Simulation summary

SmAgSi [P-62m], (11-21) surface
functional: r2SCAN
H adsorption energy (r2SCAN): -0.54 eV
ΔE_OOH* (r2SCAN): 1.193 eV
r²SCAN adsorption energy difference ΔE_H − ΔE_OOH: -1.73 eV

Bi15InO24 [P1, #1]
functional: r2SCANh
computed band gap: 3.38 eV

EuGeBr [P-3m1, #164]
functional: r2SCAN+rVV10
remark: the magnetic order is undecided
net magnetic moment μ: 2.33 μ_B/atom

half-Heusler ScNiBi, neutral Ni vacancy
functional: r2SCAN
vacancy-induced change in total magnetic moment: 0.00 Bohr magnetons